Relaxed structures from a DFT study of P on S's site at the S core of the 30° Shockley partial in ZnS (F-43m)

They can include metastable forms and reference structures, such as a clean host or a free molecule. Learned potentials proposed many of the starting structures, and made any amorphous part.

The defect in the dipole's cell (PS287Zn288, charge +1), relaxed in r2SCAN:
576
Lattice="20.4859 -18.6917 0.9476 19.2474 18.6917 -1.1336 0 0 15.2456" pbc="T T T"
Zn 12.671 9.679 -0.464
Zn 25.9 9.768 -0.524
S 12.694 12.04 -0.465
S 25.898 12.083 -0.482
S 21.554 5.837 -0.366
Zn 17.098 6.572 -0.364
Zn 23.73 6.641 -0.424
S 17.099 8.918 -0.402
S 23.715 8.963 -0.442
Zn 19.297 9.706 -0.395
S 19.32 12.045 -0.377
Zn 14.913 12.796 -0.391
Zn 21.52 12.844 -0.404
Zn 21.614 3.51 -0.281
S 21.571 15.178 -0.338
Zn 17.184 15.934 -0.303
S 24.028 -0.396 -0.081
Zn 19.612 0.39 -0.098
Zn 26.155 0.448 -0.108
Zn 12.956 0.365 -0.003
Zn 17.559 -2.728 0.099
Zn 24.204 -2.734 0.111
S 15.384 -3.531 0.182
S 28.754 -3.438 0.217
Zn 15.446 -5.845 0.258
Zn 28.741 -5.826 0.303
S 13.246 -6.607 0.401
Zn 30.994 -2.776 0.538
Zn 11.027 -2.705 0.483
Zn 8.852 -5.838 0.561
S 8.847 -3.53 0.641
S 35.448 -3.546 0.625
Zn 4.528 -2.704 0.745
S 31.182 -0.397 0.808
S 37.781 -0.415 0.755
Zn 9.042 0.436 0.8
Zn 35.612 0.381 0.801
S 11.079 -0.498 0.921
S 4.654 -0.369 0.854
Zn 2.468 0.408 0.912
S 35.749 2.71 0.983
S 9.265 2.743 1.129
Zn 4.83 3.523 1.071
Zn 31.47 3.605 1.113
S 31.446 5.9 1.184
Zn 7.118 6.617 1.22
Zn 29.256 0.632 1.314
S 29.255 2.877 1.346
S 11.547 5.756 1.385
Zn 27.021 6.693 1.356
S 13.774 8.9 1.446
S 27.014 8.999 1.371
Zn 24.809 12.872 1.433
Zn 11.581 3.323 1.479
S 18.241 5.823 1.545
S 24.854 5.864 1.478
Zn 13.751 6.532 1.496
Zn 20.427 6.609 1.537
S 20.413 8.942 1.509
Zn 15.979 9.675 1.501
Zn 22.604 9.739 1.469
S 16.01 12.026 1.514
S 22.615 12.068 1.497
Zn 18.217 12.812 1.531
S 16.129 2.704 1.599
S 22.74 2.724 1.634
Zn 18.298 3.487 1.627
Zn 24.887 3.549 1.555
S 18.268 15.154 1.595
Zn 20.477 15.959 1.573
S 20.742 -0.397 1.82
S 27.326 -0.379 1.826
Zn 16.362 0.386 1.827
Zn 22.902 0.401 1.809
S 14.247 -0.47 1.886
S 23.09 -15.948 2.016
S 18.697 -3.511 2.002
S 25.36 -3.482 2.035
Zn 20.879 -2.726 1.982
Zn 18.711 -15.177 2.056
S 18.766 -12.847 2.129
S 25.376 -12.826 2.101
Zn 20.973 -12.054 2.095
S 20.99 -9.718 2.12
Zn 23.196 -8.94 2.119
S 23.189 -6.597 2.088
Zn 18.755 -5.838 2.092
Zn 25.394 -5.837 2.122
Zn 14.298 -2.757 2.112
Zn 27.569 -2.748 2.085
Zn 14.412 -12.043 2.212
S 27.621 -9.717 2.177
Zn 16.594 -8.951 2.171
S 16.567 -6.632 2.153
S 29.851 -6.602 2.225
S 14.394 -9.733 2.25
Zn 29.842 -8.975 2.274
Zn 12.158 -5.851 2.342
Zn 9.971 -8.933 2.399
Zn 32.078 -5.884 2.384
S 12.118 -3.545 2.402
S 32.116 -3.519 2.446
S 9.956 -6.623 2.452
Zn 34.357 -2.774 2.533
S 5.596 -3.494 2.644
Zn 7.803 -2.699 2.561
S 7.915 -0.371 2.733
S 34.487 -0.424 2.696
Zn 32.357 0.427 2.735
Zn 38.89 0.391 2.665
S 1.335 -0.393 2.798
Zn 5.739 0.42 2.788
Zn 34.699 3.521 2.898
S 32.484 2.737 3.002
S 5.917 2.752 2.984
Zn 8.171 3.495 3.042
S 8.212 5.844 3.135
Zn 30.348 6.674 3.106
S 10.454 8.924 3.243
Zn 28.119 3.641 3.265
S 28.141 5.928 3.25
Zn 10.46 6.546 3.278
Zn 12.669 9.675 3.343
Zn 25.897 9.759 3.286
S 12.693 12.037 3.346
S 25.892 12.074 3.33
P 12.683 2.608 3.385
S 14.909 5.793 3.4
S 21.554 5.838 3.445
Zn 17.093 6.573 3.442
Zn 23.73 6.639 3.387
S 17.099 8.92 3.409
S 23.712 8.96 3.369
Zn 19.295 9.705 3.415
S 19.314 12.043 3.435
Zn 14.911 12.794 3.419
Zn 21.512 12.841 3.408
S 19.448 2.718 3.548
S 26.009 2.751 3.466
Zn 14.838 3.411 3.46
Zn 21.616 3.512 3.531
S 21.55 15.174 3.473
Zn 17.18 15.933 3.506
S 17.492 -0.409 3.741
S 24.028 -0.397 3.734
Zn 19.644 0.397 3.721
Zn 26.155 0.445 3.704
Zn 13.214 0.443 3.767
Zn 21.996 -15.166 3.923
S 22.012 -3.498 3.901
Zn 17.598 -2.729 3.909
Zn 24.204 -2.735 3.922
S 19.783 -15.967 3.956
S 22.063 -12.83 3.997
Zn 17.685 -12.059 4.041
Zn 24.279 -12.05 4.005
S 24.304 -9.705 4.027
Zn 19.887 -8.944 4.026
S 19.868 -6.611 4.001
S 26.526 -6.584 4.039
Zn 22.064 -5.836 3.987
S 15.436 -3.559 3.995
S 28.753 -3.438 4.028
S 15.479 -12.85 4.109
S 17.687 -9.733 4.073
Zn 26.519 -8.944 4.076
Zn 15.471 -5.873 4.073
Zn 28.74 -5.826 4.114
Zn 13.298 -8.99 4.173
S 13.289 -6.685 4.194
S 11.08 -9.714 4.289
Zn 30.994 -2.777 4.349
Zn 8.847 -5.867 4.37
S 35.445 -3.547 4.436
Zn 11.038 -2.867 4.362
S 8.829 -3.55 4.46
Zn 4.501 -2.708 4.555
S 31.183 -0.398 4.62
S 37.778 -0.415 4.562
Zn 35.61 0.381 4.612
S 4.585 -0.373 4.661
Zn 2.413 0.415 4.717
Zn 8.858 0.431 4.706
S 35.746 2.711 4.795
Zn 4.814 3.532 4.885
Zn 31.47 3.601 4.925
S 9.24 2.714 4.982
S 31.447 5.896 4.997
Zn 7.114 6.614 5.035
S 10.945 -0.58 5.139
Zn 29.257 0.63 5.127
S 29.255 2.875 5.159
Zn 11.576 3.379 5.198
S 11.534 5.775 5.226
Zn 27.019 6.686 5.168
S 27.009 8.991 5.182
Zn 24.796 12.852 5.245
S 24.852 5.861 5.29
Zn 13.752 6.529 5.279
Zn 20.425 6.605 5.349
S 13.771 8.898 5.257
S 20.409 8.937 5.32
Zn 15.977 9.673 5.309
Zn 22.599 9.731 5.281
S 16.006 12.024 5.326
S 22.603 12.058 5.308
Zn 18.212 12.811 5.343
S 16.13 2.701 5.402
S 22.74 2.723 5.446
Zn 18.302 3.486 5.439
Zn 24.887 3.547 5.367
S 18.239 5.821 5.355
S 18.26 15.152 5.408
Zn 20.466 15.959 5.388
S 20.748 -0.397 5.648
S 27.326 -0.379 5.639
Zn 16.399 0.397 5.63
Zn 22.907 0.401 5.627
S 14.267 -0.477 5.672
S 23.075 -15.944 5.83
S 18.707 -3.511 5.828
S 25.36 -3.482 5.848
Zn 20.888 -2.726 5.8
Zn 18.707 -15.176 5.867
S 18.763 -12.845 5.941
S 25.37 -12.821 5.914
Zn 20.97 -12.052 5.906
S 20.988 -9.716 5.932
Zn 23.194 -8.939 5.929
S 23.188 -6.596 5.9
Zn 18.761 -5.839 5.91
Zn 25.392 -5.836 5.933
Zn 14.358 -2.787 5.905
Zn 27.568 -2.748 5.896
Zn 14.415 -12.052 6.03
S 27.619 -9.721 5.991
Zn 16.595 -8.955 5.989
S 16.573 -6.634 5.982
S 29.85 -6.604 6.037
S 14.397 -9.743 6.078
Zn 29.84 -8.978 6.081
Zn 12.188 -5.995 6.121
S 12.225 -3.7 6.139
Zn 9.967 -8.953 6.21
Zn 32.077 -5.886 6.195
S 9.956 -6.643 6.26
S 32.115 -3.52 6.258
Zn 34.356 -2.775 6.345
Zn 7.748 -2.736 6.376
S 5.557 -3.517 6.453
S 7.727 -0.406 6.546
S 34.489 -0.424 6.508
Zn 32.359 0.427 6.548
Zn 38.874 0.391 6.48
S 1.316 -0.393 6.617
Zn 5.597 0.445 6.606
Zn 34.699 3.521 6.713
S 32.484 2.737 6.816
S 5.891 2.759 6.807
Zn 8.15 3.488 6.874
Zn 30.349 6.674 6.919
S 8.203 5.833 6.957
Zn 28.119 3.641 7.078
S 28.142 5.928 7.063
Zn 10.438 6.565 7.101
S 10.448 8.932 7.061
Zn 25.9 9.761 7.098
S 25.899 12.078 7.137
S 12.765 2.649 7.218
S 14.899 5.794 7.209
Zn 17.099 6.572 7.25
Zn 23.73 6.639 7.199
S 17.094 8.915 7.22
S 23.714 8.96 7.181
Zn 12.668 9.675 7.152
Zn 19.292 9.701 7.227
S 12.691 12.036 7.158
S 19.309 12.039 7.246
Zn 14.91 12.794 7.231
Zn 21.507 12.836 7.221
S 11.03 -0.604 7.267
S 26.009 2.751 7.279
Zn 14.967 3.45 7.276
Zn 21.617 3.51 7.344
S 21.554 5.836 7.257
S 21.54 15.168 7.286
Zn 17.179 15.933 7.322
S 19.448 2.716 7.362
Zn 13.181 0.382 7.53
Zn 19.63 0.394 7.541
Zn 26.157 0.446 7.519
S 17.468 -0.406 7.567
S 24.029 -0.397 7.552
Zn 21.986 -15.162 7.738
S 22.014 -3.498 7.72
Zn 17.601 -2.728 7.731
Zn 24.206 -2.734 7.737
S 19.775 -15.966 7.768
S 22.058 -12.827 7.809
Zn 24.272 -12.047 7.818
S 24.301 -9.703 7.838
Zn 19.886 -8.943 7.841
S 19.869 -6.611 7.82
Zn 22.065 -5.836 7.802
S 15.433 -3.54 7.83
S 28.753 -3.438 7.839
S 15.479 -12.85 7.93
Zn 17.684 -12.058 7.857
S 17.687 -9.731 7.893
Zn 26.516 -8.942 7.887
S 26.525 -6.583 7.85
Zn 15.467 -5.86 7.893
Zn 28.739 -5.825 7.924
Zn 13.3 -8.988 8.003
S 13.29 -6.683 8.034
Zn 11.071 -2.905 7.982
S 11.082 -9.713 8.103
Zn 8.854 -5.855 8.18
S 8.852 -3.533 8.246
S 35.444 -3.548 8.249
Zn 30.994 -2.777 8.161
Zn 4.489 -2.715 8.374
S 31.185 -0.397 8.432
S 37.777 -0.416 8.383
Zn 8.927 0.387 8.387
Zn 35.609 0.38 8.427
S 4.543 -0.382 8.497
Zn 2.383 0.417 8.545
S 35.745 2.71 8.61
Zn 4.8 3.537 8.711
Zn 31.472 3.605 8.739
S 9.326 2.661 8.762
S 31.448 5.901 8.811
Zn 29.26 0.632 8.94
Zn 7.103 6.618 8.852
S 29.257 2.878 8.972
S 11.551 5.754 9.02
Zn 27.02 6.692 8.98
S 27.014 8.998 8.993
Zn 11.6 3.38 9.07
S 24.853 5.863 9.102
Zn 13.763 6.539 9.103
S 13.771 8.898 9.068
S 20.41 8.938 9.131
Zn 15.98 9.675 9.122
Zn 22.601 9.734 9.092
S 16.006 12.024 9.138
S 22.61 12.062 9.117
Zn 24.805 12.862 9.055
S 16.119 2.704 9.222
Zn 24.887 3.548 9.18
S 18.237 5.82 9.166
Zn 20.426 6.605 9.16
Zn 18.214 12.81 9.157
S 18.262 15.151 9.222
Zn 20.469 15.957 9.206
S 22.738 2.722 9.26
Zn 18.305 3.486 9.251
Zn 16.324 0.382 9.441
Zn 22.898 0.4 9.441
S 14.154 -0.417 9.49
S 20.735 -0.398 9.464
S 27.329 -0.378 9.452
S 23.064 -15.942 9.644
Zn 20.883 -2.727 9.616
Zn 18.705 -15.176 9.682
S 25.362 -12.817 9.729
Zn 20.97 -12.052 9.72
S 20.989 -9.717 9.745
Zn 23.194 -8.939 9.742
S 23.19 -6.596 9.713
Zn 18.757 -5.835 9.726
Zn 25.393 -5.835 9.745
S 18.699 -3.507 9.65
S 25.362 -3.481 9.66
Zn 14.294 -2.737 9.706
Zn 27.57 -2.747 9.708
S 18.764 -12.846 9.755
S 27.616 -9.719 9.802
Zn 16.593 -8.943 9.806
S 16.566 -6.621 9.803
S 29.849 -6.6 9.849
Zn 14.414 -12.042 9.85
S 14.396 -9.731 9.908
Zn 29.834 -8.97 9.898
Zn 12.168 -5.877 9.924
S 12.138 -3.57 9.905
Zn 9.971 -8.934 10.02
Zn 32.077 -5.885 10.007
S 9.959 -6.623 10.069
S 32.115 -3.52 10.07
Zn 34.356 -2.775 10.158
Zn 7.784 -2.701 10.183
S 5.584 -3.507 10.253
S 7.828 -0.382 10.284
S 34.489 -0.425 10.323
Zn 38.877 0.389 10.302
Zn 5.682 0.423 10.379
Zn 32.359 0.429 10.361
S 1.318 -0.396 10.452
Zn 34.699 3.524 10.527
S 32.484 2.739 10.628
S 5.924 2.752 10.597
Zn 8.188 3.459 10.664
S 8.214 5.817 10.749
Zn 30.351 6.689 10.73
Zn 28.12 3.648 10.889
S 28.144 5.935 10.874
Zn 10.444 6.556 10.907
S 10.452 8.924 10.864
Zn 25.899 9.765 10.909
S 25.898 12.079 10.948
S 12.769 2.678 11.015
S 14.906 5.806 11.025
Zn 23.728 6.638 11.011
S 17.099 8.921 11.032
S 23.713 8.96 10.992
Zn 12.669 9.675 10.968
Zn 19.299 9.707 11.039
S 12.692 12.035 10.969
Zn 14.911 12.794 11.044
Zn 21.518 12.842 11.031
S 26.011 2.753 11.09
Zn 14.966 3.464 11.107
S 21.551 5.834 11.069
Zn 17.108 6.579 11.067
S 19.318 12.044 11.057
S 21.564 15.175 11.096
Zn 17.182 15.932 11.136
S 10.942 -0.528 11.247
S 19.437 2.714 11.174
Zn 21.609 3.507 11.155
Zn 19.593 0.388 11.348
Zn 26.157 0.448 11.329
S 17.419 -0.398 11.375
S 24.03 -0.397 11.359
Zn 13.002 0.364 11.404
S 22.014 -3.5 11.531
Zn 17.563 -2.722 11.541
Zn 24.206 -2.734 11.549
S 19.775 -15.968 11.581
Zn 21.984 -15.163 11.556
S 22.058 -12.828 11.623
Zn 24.27 -12.045 11.635
S 19.871 -6.612 11.631
Zn 22.066 -5.837 11.614
S 15.38 -3.505 11.634
S 15.48 -12.847 11.744
Zn 17.686 -12.057 11.669
S 17.689 -9.731 11.703
S 24.301 -9.701 11.651
Zn 19.889 -8.944 11.654
Zn 26.514 -8.938 11.698
S 26.526 -6.58 11.662
Zn 15.445 -5.827 11.703
Zn 28.739 -5.822 11.738
S 28.754 -3.436 11.651
Zn 13.285 -8.928 11.814
S 13.254 -6.613 11.844
Zn 11.025 -2.709 11.834
S 11.081 -9.696 11.914
Zn 8.851 -5.841 11.99
Zn 30.994 -2.775 11.972
S 8.844 -3.534 12.058
S 35.445 -3.548 12.061
Zn 4.521 -2.708 12.179
S 31.183 -0.396 12.243
S 37.779 -0.417 12.201
Zn 9.103 0.385 12.218
Zn 35.611 0.379 12.241
S 4.62 -0.374 12.298
Zn 2.443 0.411 12.354
S 35.748 2.708 12.42
Zn 4.824 3.528 12.505
Zn 31.472 3.611 12.549
S 9.313 2.707 12.582
S 31.448 5.907 12.62
Zn 7.113 6.617 12.647
Zn 29.259 0.636 12.75
S 29.258 2.881 12.782
S 11.554 5.778 12.828
Zn 27.021 6.697 12.79
S 27.015 9.003 12.805
Zn 11.572 3.406 12.865
S 24.854 5.865 12.913
Zn 13.768 6.545 12.926
S 13.776 8.905 12.881
S 20.413 8.94 12.943
Zn 15.984 9.679 12.936
Zn 22.604 9.739 12.904
S 16.012 12.028 12.949
S 22.617 12.068 12.929
Zn 24.813 12.872 12.866
S 16.111 2.707 13.037
Zn 24.886 3.549 12.989
S 18.237 5.82 12.981
Zn 20.426 6.607 12.973
Zn 18.22 12.814 12.967
S 18.274 15.155 13.032
Zn 20.484 15.959 13.013
S 22.738 2.722 13.068
Zn 18.298 3.485 13.068
Zn 22.895 0.399 13.244
S 14.109 -0.4 13.342
S 20.732 -0.399 13.258
S 27.33 -0.377 13.262
Zn 16.283 0.383 13.271
S 23.085 -15.946 13.448
S 18.688 -3.508 13.447
Zn 20.872 -2.728 13.421
Zn 18.708 -15.178 13.496
S 25.372 -12.823 13.533
Zn 20.972 -12.053 13.535
S 23.192 -6.597 13.524
Zn 18.751 -5.835 13.531
S 25.363 -3.481 13.471
Zn 14.256 -2.714 13.539
Zn 27.57 -2.746 13.52
S 18.767 -12.848 13.566
S 20.992 -9.718 13.556
S 27.619 -9.719 13.606
Zn 16.59 -8.94 13.61
Zn 23.196 -8.939 13.556
S 16.56 -6.62 13.597
Zn 25.394 -5.835 13.558
Zn 14.41 -12.026 13.655
S 14.388 -9.712 13.706
Zn 29.838 -8.974 13.706
S 29.851 -6.602 13.658
Zn 9.97 -8.922 13.832
Zn 32.078 -5.885 13.818
Zn 12.14 -5.807 13.754
S 12.079 -3.493 13.763
S 9.951 -6.612 13.884
S 32.115 -3.519 13.88
Zn 34.356 -2.775 13.969
Zn 7.811 -2.701 13.991
S 5.602 -3.495 14.07
S 7.944 -0.374 14.106
S 34.486 -0.425 14.133
Zn 38.898 0.389 14.109
Zn 5.77 0.419 14.191
Zn 32.357 0.429 14.171
S 1.345 -0.393 14.253
Zn 34.699 3.523 14.334
S 32.484 2.74 14.437
S 5.927 2.753 14.403
Zn 8.172 3.503 14.468
Zn 30.35 6.689 14.541
S 8.213 5.852 14.557
Zn 28.12 3.648 14.699
S 28.144 5.935 14.684
Zn 10.452 6.563 14.73
S 10.454 8.934 14.675
S 12.733 2.669 14.789
S 14.9 5.793 14.842
S 26.01 2.754 14.9
Zn 14.937 3.44 14.93
S 19.446 2.715 14.981
S 17.449 -0.406 15.163
S 22.012 -3.499 15.335
S 19.787 -15.968 15.391
Zn 22 -15.168 15.362
S 22.066 -12.832 15.433
Zn 24.28 -12.051 15.443
S 19.869 -6.612 15.435
Zn 22.065 -5.836 15.422
S 15.481 -12.848 15.543
Zn 17.686 -12.058 15.477
S 17.689 -9.732 15.505
S 24.306 -9.706 15.462
Zn 19.888 -8.944 15.462
Zn 26.52 -8.944 15.508
S 26.527 -6.584 15.473
Zn 13.281 -8.922 15.617
S 11.08 -9.697 15.724
